Simulation summary

The (20-23) surface of TbPt3Zn2 (space group P63/mmc) was studied in r2SCAN meta-GGA, where its surface energy σ equals 1.53 J m⁻².